According to r2SCAN, Al on Si's site with added H near the interface of nitrided SiO2 on 4H-SiC(11-20) (2.1 Å into the 4H-SiC from interface 1) (remark: one site in one model; one charge is only metastable; the passivant doesn't stay bonded at the defect; its depth differs with its charge; the same calculation in HSE06 missed its lab check) has a transition level above valence band of 4H-SiC (0/-1) of 4.28 eV.